Simulation summary

reaction Si3H8* → SiH3SiH2* + SiH3* on Ru/Si-terminated CsCl-type RuSi(110) precovered with 2.1 tmm per nm², 0.97 nm² cell, tmm: trimethylenemethane by RPBE//rev-vdW-DF2 (remark: not checked against measurements; an adsorbate has partly split; it may split as it lands; a bond is so stretched that an adsorbate may be little more than its pieces) => reaction energy (each species adsorbed separately) -0.70 eV
surface reaction Al(C2H5)Cl2* → Al(C2H5)Cl* + Cl* over η2-CuAl(001) (Al/Cu termination, b < c < a setting) by r2SCAN+rVV10//rev-vdW-DF2 (remark: this method puts whole depositions too far uphill) => reaction energy (each species adsorbed separately) 0.39 eV
Cl-covered Si0.5Ge0.5(100) surface (2×1, 1 Cl on each dimer atom), etch step (*Si)GeCl3 + *Si-Cl → *Si-*Si + GeCl4(g), where the two that stay were already bonded before the step (GeCl4 leaving, with a neighbour's Cl; once the site has reacted with 2 HCl), reaction site: Ge, initial bonds to Cl: 2.15, 2.16 and 2.16 Å, to Si: 2.45 Å, bond broken: 2.45 Å, cell area: 1.22 nm² by RPBE//r2SCAN+rVV10 (remark: not checked against measurements; includes the strain of a crowded layer; may include the relief of strain in an etched pit; one random arrangement of the alloy) => reaction energy (to the adsorbed products, before desorption) 0.09 eV
reaction Ni(tmeda)Cl2* → Ni(CH3N(CH3)CH2CHN(CH3)CH3)Cl2* + H* on Ni(111), tmeda: tetramethylethylenediamine by rev-vdW-DF2 (remark: this method puts whole depositions too far uphill) => reaction energy (each species adsorbed separately) -0.78 eV
TiF4* + H* → TiF3* + HF* over Si/Ti-terminated C54-TiSi2(131), axes labelled so that a < b < c by r2SCAN+rVV10//rev-vdW-DF2 (remark: this method puts whole depositions too far uphill) => reaction energy (each species adsorbed separately) 0.56 eV
the reaction cyclo[CH2CH2CH2CH2CHCH]* → cyclo[CH2CH2CH2CHCHCH]* + H* on Si/Ti-terminated Ti5Si3(0001) by r2SCAN+rVV10//rev-vdW-DF2 (remark: not checked against measurements; run without spin, with rev-vdW-DF2's change with spin added; the program warned about an electronic state) => reaction energy (each species adsorbed separately) -0.97 eV
H2O_ads → OH_ads + H_ads on aluminum-terminated NiAl(100) by RPBE//rev-vdW-DF2 (remark: not checked against measurements) => reaction energy (each species adsorbed separately) -1.42 eV
(100) germanium with a 2×1 dimer reconstruction and every dimer atom singly H-terminated, etch step (*Ge)2(*GeH)Ge• + F2(g) → (*Ge)2(*GeH)GeF + F(g) (the dangling bond taking F from F2), 1.28 nm² surface cell by r2SCAN+rVV10 (remark: not checked against measurements; other bonds change too) => reaction energy (from the separated reactants to the separated products) -3.20 eV, reaction energy (from the separated reactants to the adsorbed products, before desorption) -6.56 eV, desorption energy of the gaseous product 3.36 eV
GaN(0001) with 3 F per 4 outermost Ga atoms, etch step *GaF + HCl(g) → *GaF-Cl + H (on 1 N), where Cl is shared with Ga (HCl splitting its H-Cl bond), four-coordinate gallium site, initial bond distances 1.77 Å to fluorine and 1.95, 1.97 and 1.97 Å to nitrogen, 1.05 nm² cell by ωB97M-V//r2SCAN+rVV10 (remark: not checked against measurements; other bonds change too; the polar slab has an unscreened field) => reaction energy (from the separated reactants to the product) -0.98 eV
reaction CH3OH* → CH3* + OH* on Ir(111) precovered with 2.5 Me-amd per nm², 1.61 nm² cell, Me-amd: N,N'-dimethylacetamidinate by r2SCAN+rVV10//rev-vdW-DF2 (remark: not checked against measurements) => reaction energy (each species adsorbed separately) -0.17 eV
Si3H8* + F* → SiH3SiH2SiH2* + HF* step on Si-terminated TaSi2(10-12) bearing a F precoverage of 15.7 atoms per nm², surface cell area 1.53 nm² by r2SCAN+rVV10//rev-vdW-DF2 (remark: not checked against measurements; the surface itself rearranges; the layer rearranges into a lower form than its reference; an adsorbed state may be short-lived; it may split as it lands; the layer rearranges into a higher form than its reference, and a lower one may exist; the layer has a lower arrangement that the search missed; the search may have missed a lower arrangement of the layer; may include a further rebuilding of the surface) => reaction energy (each species adsorbed separately) 1.91 eV
(101)-oriented alpha-cristobalite SiO2 with a silanol number of 4.9 OH/nm2 (all single silanols), reaction Zn-O-H* + SiCl4 → Zn-O-SiCl3* + HCl (next cycle's ligand exchange; following O-H* + ZnMe2 → O-ZnMe* + CH4 and then O-ZnMe* + H2O → O-Zn(OH)* + CH4; the grafted Zn is bonded to one O and one OH of the surface), 1.63 nm² supercell by r2SCAN+rVV10 (remark: not checked against measurements; other bonds change too) => reaction energy (from the separated reactants to the separated products) -0.65 eV, reaction energy (from the separated reactants to the adsorbed products, before desorption) -0.86 eV, desorption energy of the gaseous product 0.21 eV
vitreous Al2SiO5, reaction Al-O + HCl → Al-Cl + H-O of one molecule with one Al-O bond, attack at Al 4-fold coordinated by O, leaving O 2-fold coordinated by Al with a 126° bond angle, one 1.7 Å bond chosen for low TS and product energies by r2SCAN on r2SCAN+rVV10 geometries (remark: the same calculation in r2SCAN+rVV10 missed its lab check on reaction energies; a learned potential made the glass; other bonds change too; the search is unsure in glasses with a metal; the molecule falls apart with no barrier; the attacked bond doesn't fully break) => reaction energy (from the free gas and the empty glass, negative if favourable) -0.85 eV
the reaction CH2CHO* + O* → CH2CO* + OH* on Pt(111) by RPBE//rev-vdW-DF2 (remark: not checked against measurements) => reaction energy (each species adsorbed separately) -0.78 eV
the reaction NH3* + F* → NH2* + HF* on Ru(0001) precovered with 13.8 O per nm², 1.02 nm² cell by r2SCAN+rVV10//rev-vdW-DF2 (remark: not checked against measurements; the layer rearranges into a higher form than its reference, and a lower one may exist) => reaction energy (each species adsorbed separately) -0.15 eV
reaction SiIOCH(CH2N(CH3)2)(CH3)* → dmap* + SiI* on Ni/Si-terminated NiSi(010) (axes b < a < c), dmap: 1-dimethylamino-2-propoxide by rev-vdW-DF2 (remark: not checked against measurements) => reaction energy (each species adsorbed separately) -0.30 eV
otherwise adsorbate-free InP(110) surface, reaction CH3* → CH2* + H* (decomposition of an adsorbed fragment; the group's H moves to a surface P atom that is three or more bonds from its site, and its C atom bonds to a surface In atom that is two bonds from its site) at two bonded surface atoms (In-CH3 and P-H), 1.47 nm² surface cell by HSE06-D3(BJ)//r2SCAN+rVV10 (remark: not checked against measurements) => reaction energy 2.06 eV, reaction energy (to the product, at the best site found) 1.21 eV
(0001) surface of fluorinated α-Al2O3, 15.3 F atoms/nm², ligand transfer F* + Al(CH3)3 → CH3* + AlF(CH3)2, which hands CH3 to a top Al atom (originally bonded to 3 O and 3 F; already with 1 CH3 in place of as many F), 1.37 nm² surface cell by rev-vdW-DF2//r2SCAN+rVV10 (remark: not checked against measurements; a surface atom is also pulled from its site; other bonds change too; the product has a lower form) => reaction energy (from the separated reactants to the separated products) 2.31 eV, desorption energy of the gaseous product 2.11 eV
Al(CH3)3* → Al(CH3)2* + CH3* step on a mixed Al/Rh-terminated RhAl(110) slab carrying 5.9 co-adsorbed Cl per nm², surface cell area 1.01 nm² by RPBE//rev-vdW-DF2 (remark: this method puts whole depositions too far uphill; the layer rearranges into a higher form than its reference, and a lower one may exist) => reaction energy (each species adsorbed separately) -0.52 eV
dissociation of adsorbed CH3N(CH)CH3 into adsorbed N(CH3)2 and CH on the Al-terminated (110) surface of D0₂₃ ZrAl3 by r2SCAN+rVV10//rev-vdW-DF2 (remark: not checked against measurements) => reaction energy (each species adsorbed separately) -1.54 eV
Si(110) with a monolayer of H (one on each outermost Si atom), etch step (*Si)Si(OH)3 + H2O(g) → *SiH + Si(OH)4(g) (H2O breaking the last Si-Si back bond; once the site has reacted with 2 H2O), 1.25 nm² surface cell by r2SCAN+rVV10 (remark: not checked against measurements; may include the relief of strain in an etched pit) => reaction energy (from the separated reactants to the separated products) -2.49 eV, reaction energy (from the separated reactants to the adsorbed products, before desorption) -2.88 eV, desorption energy of the gaseous product 0.39 eV
surface reaction Hf(NH2)F_ads → HfF_ads + NH2_ads at the Hf/N-terminated (100) surface of HfN by RPBE//rev-vdW-DF2 (remark: this method puts whole depositions too far uphill) => reaction energy (each species adsorbed separately) 1.13 eV
vitreous La2O3, reaction La-O + HBr → La-Br + H-O of one molecule with one La-O bond, 3-bond average, typical sites by PBE0-D3(BJ) on r2SCAN+rVV10 geometries (remark: the same calculation in r2SCAN+rVV10 missed its lab check on reaction energies; a learned potential made the glass; the search is unsure in glasses with a metal; at some sites the attacked bond doesn't fully break; at some sites it includes a lasting rearrangement of the glass) => reaction energy (from the free gas and the empty glass, negative if favourable) -1.47 eV
Cl transfer from adsorbed SiCl3N(CH3)2 to the Mo/Si-terminated tetragonal MoSi2(110) surface to give SiCl2N(CH3)2* and Cl* by RPBE//rev-vdW-DF2 (remark: not checked against measurements) => reaction energy (each species adsorbed separately) -0.94 eV